Computed values

- Cs2InBTe5 (P-1): r²SCAN+rVV10 bulk modulus 14 GPa
- ZnCo₂N₂ (P3̄m1): r²SCAN bulk modulus 214 GPa
- PdTi₃₉N₄₀ (I4): r²SCAN bulk modulus 283 GPa
- TaMoS₃ (P2₁/m): r²SCAN bulk modulus 102 GPa
- Ba3SnS5 (Pnma): r²SCAN bulk modulus 38 GPa
- ThVB₂ (Pnma): r²SCAN bulk modulus 129 GPa
- BaMgO₂ (P3₁21): r²SCAN+U bulk modulus 86 GPa
- Ba₄ZnInNb₂O₁₂ (P4/mmm): r²SCAN bulk modulus 138 GPa